Computed values

At the r²SCAN level, YRhO3 (space group Cmcm) shows an E_f of -2.4 eV atom⁻¹.
According to r²SCAN, manganese distannide (MnSn2) (space group Fddd, #70) has an E_f of 0.0 eV atom⁻¹. As measured, MnSn2 (tetragonal, I4/mcm) has a formation enthalpy of -27.4 kJ/mol, or -0.0947 eV/atom (298 K).
According to r²SCAN, Na2TlPuO6 (space group P2_1/c, #14) has an E_f of -1.9 eV atom⁻¹.
At the r²SCAN level, Ba3SrRhO6 (space group R-3c) shows an E_f of -2.5 eV atom⁻¹.
At the r²SCAN level, ScIn2NpO8 (space group Cmmm, #65) shows an E_f of -2.5 eV atom⁻¹.
According to r²SCAN, NaBeGaCl4 (space group P21/m) has an E_f of -1.5 eV atom⁻¹.
At the r2SCAN+rVV10 level, RbCdSb (space group P6_3/mmc, #194) shows an E_f of -0.5 eV atom⁻¹.
According to r²SCAN, Pm6ZnSi2S14 (space group P3, #143) has an E_f of -1.9 eV atom⁻¹.